{"compound": "an isolated pair of neutral Tc and Re atoms", "system": "lowest electronic state found, head-on collision, by centre-of-mass energy", "method": "scalar-relativistic MP2", "remark": "not checked against measurements; lacks spin-orbit coupling, which matters here; less sure, as one determinant describes the pair poorly; far from CCSD(T), as second order isn't enough", "distance of closest approach (at 1 eV) [Å]": 1.603, "distance of closest approach (at 3 eV) [Å]": 1.571}